rutile germanium dioxide [P42/mnm], vanadium incorporated on the germanium sublattice, charge 0, spin 1/2, about D2h symmetry, nucleus: Ge with 6 O at 1.88 to 1.91 Å, 3.43 Å from the atom with the most spin, mean of 4 alike
functional: DFT-HSE06
CQ(⁷³Ge): 16.3 MHz
η_EFG: 0.51
local spin population from Voronoi analysis: 0.003 electrons
atomic s spin population ρs (PAW sphere): 0.002 electrons
net p-electron spin within the atom's projector augmented-wave sphere: 0.002 electrons